An ultrathin sheet of AlInSeTe2 (using the SbInSeTe2 cell parameters) was studied in DFT-PBEsol (remark: doubtful), where its vacuum work function equals 5.63 eV. Within DFT-PBE, an ultrathin sheet of ordered ReSe1.5Te0.5 (remark: doubtful) is found to have a vacuum work function of 3.96 eV. Within DFT-PBE, an ultrathin sheet of Pd5AlI2 (uniaxial strain of +1.5% in the sheet plane, transverse to the shortest primitive vector, no Poisson relaxation) is found to have a vacuum work function of 4.28 eV. Within DFT-PBEsol, a sheet of In2Te2S is found to have a vacuum work function of 5.28 eV. An ultrathin sheet of Cd2AsBr was studied in DFT-PBE (remark: doubtful), where its vacuum work function equals 4.61 eV. An ultrathin sheet of ordered HfS0.5SeTe0.5 (biaxial strain ε_∥ = -0.8%) was studied in DFT-PBE (remark: doubtful), where its vacuum work function equals 4.88 eV. An ultrathin sheet of TiMoSeTe3 was studied in DFT (LDA) (remark: doubtful), where its vacuum work function equals 5.30 eV. Within RPBE, a sheet of HfZrTiSe6 (-0.75% biaxial strain in its plane) is found to have a vacuum work function of 5.20 eV. Within DFT-PBEsol, an ultrathin sheet of Ta4WS10 is found to have a vacuum work function of 5.89 eV. Within DFT-PBE, an ultrathin sheet of VTe2 (using the TaTe2 cell parameters) is found to have a vacuum work function of 4.74 eV. An ultrathin sheet of NbSnS4 (uniaxial strain of +0.75% in the sheet plane, transverse to the shortest primitive vector) was studied in DFT (LDA), where its vacuum work function equals 5.88 eV. Within DFT-r2SCAN, an ultrathin sheet of NbS2 (biaxial strain ε_∥ = +3%) is found to have a vacuum work function of 6.29 eV. Within DFT-PBEsol, an ultrathin sheet of NbTeSe (remark: doubtful) is found to have a vacuum work function of 5.07 eV. Within DFT-HSE06, a sheet of HfVTe4 (remark: doubtful: this k-mesh is coarse for a metal) is found to have a vacuum work function of 5.19 eV. Within DFT-PBEsol, an ultrathin sheet of Mo3Nb2VS12 (biaxial strain ε_∥ = +3%) is found to have a vacuum work function of 6.13 eV. Within DFT-PBEsol, an ultrathin sheet of SnZr2TeS2Se3 is found to have a vacuum work function of 5.43 eV. Within DFT-PBE, a sheet of TaSe2 (on the lattice of MoSe2) is found to have a vacuum work function of 5.23 eV. Within DFT (LDA), a sheet of HfZrSe10 (+0.5% biaxial strain in its plane) is found to have a vacuum work function of 5.24 eV. An ultrathin sheet of TiSe2 (using the TiS2 cell parameters) was studied in DFT-HSE06 (remark: doubtful: this k-mesh is coarse for a metal), where its vacuum work function equals 5.18 eV. Within DFT-r2SCAN, a sheet of TaPtS3Se is found to have a vacuum work function of 4.99 eV. Within PBEsol+SOC, an ultrathin sheet of ZrReSe4 (using the MoReSe4 cell parameters) is found to have a vacuum work function of 5.24 eV. Within DFT-r2SCAN, an ultrathin sheet of WAsBr (biaxial strain ε_∥ = +0.5%) is found to have a vacuum work function of 4.48 eV. Within MS2, a sheet of HfNbS4 is found to have a vacuum work function of 5.47 eV. A sheet of SnGeBi4S8 was studied in PBE+D3(BJ) (remark: doubtful), where its vacuum work function equals 6.08 eV. A sheet of Hf3TaS3Se5 (+0.5% biaxial strain in its plane) was studied in DFT (LDA), where its vacuum work function equals 5.32 eV. A sheet of VWSe4 was studied in r²SCAN+rVV10, where its vacuum work function equals 5.62 eV. A sheet of NbWS4 was studied in DFT-r2SCAN, where its vacuum work function equals 6.08 eV. An ultrathin sheet of In2Te3 (biaxial strain ε_∥ = -2%) was studied in DFT-PBEsol, where its vacuum work function equals 5.17 eV. Within DFT-PBEsol, an ultrathin sheet of ReSSe is found to have a vacuum work function of 4.28 eV. An ultrathin sheet of Zr2VWSe8 was studied in DFT-PBEsol (remark: not the ground state), where its vacuum work function equals 5.09 eV. Within DFT-PBE, a sheet of Cd2SnGeS4 (remark: doubtful) is found to have a vacuum work function of 3.97 eV. Within BLYP, an ultrathin sheet of SnZrSe2Te2 (remark: doubtful) is found to have a vacuum work function of 5.37 eV.